{"formula": "near-interface N_O plus H in an a-SiO₂/a-InGaZnO₄ stack", "case": "in the amorphous InGaZnO₄, 6.5 Å away from interface 1", "xc": "HSE06", "remark": "one site in one model; a metastable level; the glass itself may hold the carrier; the passivant doesn't stay bonded at the defect; includes a wider rearrangement of the stack; an unsure charge correction; this method missed its lab check", "transition level above valence band of amorphous InGaZnO4 (+4/+3) [eV]": 2.17, "transition level above valence band of amorphous InGaZnO4 (+3/+2) [eV]": 2.38, "transition level above valence band of amorphous InGaZnO4 (+2/+1) [eV]": 2.17}